Calculated properties

- Cr1 O3 Pd1 (space group C2/c): PBE+U a 5.805 Å, lattice constant b 9.370 Å, lattice parameter c 12.80 Å, lattice angle β of the conventional cell 101.5 degrees
- Al1 V1 Zr1 (space group Amm2): PBE a 8.749 Å, lattice constant b 5.262 Å, lattice parameter c 9.043 Å
- As2 Ga2 In3 P3 (space group Imm2): LDA a 4.046 Å, lattice constant b 4.047 Å, lattice parameter c 28.79 Å, volumetric mass density 5.119 g/cm3, mean nearest-neighbor separation 2.451 Å, shortest As–X distance (X in the first shell) 2.438 Å
- In2 P1 Sb1 (space group R-3m): PBEsol a 3.932 Å, lattice parameter c 21.18 Å, volumetric mass density 6.717 g/cm3, mean nearest-neighbor separation 2.804 Å, shortest P–X distance (X in the first shell) 2.725 Å, maximum first-shell bond length around phosphorus 2.725 Å
- Hf2CN (space group P4/mmm), -0.8% biaxial strain in the (001) plane: PBEsol a 3.191 Å, lattice parameter c 4.560 Å, volumetric mass density 13.70 g/cm3, mean nearest-neighbor separation 2.256 Å, shortest N–X distance (X in the first shell) 2.256 Å, maximum first-shell bond length around nitrogen 2.280 Å
- H2 Na5 P1 (space group P4/mmm): PBE+D3(BJ) a 4.587 Å, lattice parameter c 7.871 Å, volumetric mass density 1.484 g/cm3, mean nearest-neighbor separation 2.415 Å
- W3MoSe4Te4 (space group Pm), +2.4% uniaxial strain along [100]: rev-vdW-DF2 a 6.043 Å, lattice constant b 3.406 Å, lattice parameter c 13.73 Å, volumetric mass density 8.668 g/cm3, mean nearest-neighbor separation 2.613 Å, shortest Se–X distance (X in the first shell) 2.554 Å
- W3SnS5Se3 (space group P3m1), -4.5% uniaxial strain along [11-20]: PBE+D3(BJ) a 3.253 Å, lattice parameter c 25.43 Å, volumetric mass density 7.834 g/cm3, mean nearest-neighbor separation 2.484 Å, shortest W–X distance (X in the first shell) 2.406 Å, maximum first-shell bond length around tungsten 2.545 Å
- Mo1 S8 W3 (space group Imm2), ε_[001] = +1.2%, uniaxial: PBE+D3(BJ) a 3.145 Å, lattice constant b 24.19 Å, lattice parameter c 5.526 Å, volumetric mass density 7.141 g/cm3, mean nearest-neighbor separation 2.405 Å, shortest Mo–X distance (X in the first shell) 2.401 Å
- Cu1 Pb2 Zr1 (space group P4/nmm), (001) in-plane biaxial strain of +1.2%: PBEsol a 4.363 Å, lattice parameter c 9.000 Å, volumetric mass density 11.04 g/cm3, mean nearest-neighbor separation 2.873 Å, shortest Zr–X distance (X in the first shell) 2.998 Å, maximum first-shell bond length around zirconium 3.275 Å
- hexagonal lithium iodate: PBEsol a 5.404 Å, lattice parameter c 5.062 Å, volumetric mass density 4.717 g/cm3, mean nearest-neighbor separation 1.881 Å, shortest I–X distance (X in the first shell) 1.834 Å, maximum first-shell bond length around iodine 1.834 Å [lab value: a = 5.48, c = 5.17 Å (E2_3), density = 4.502 g/cm³ (305 K)]
- Al2 B2 N3 Sb1 (space group P3m1), P = 10 GPa: PBEsol a 3.050 Å, lattice parameter c 10.41 Å, volumetric mass density 4.739 g/cm3, mean nearest-neighbor separation 1.713 Å, shortest Al–X distance (X in the first shell) 1.858 Å, maximum first-shell bond length around aluminum 1.870 Å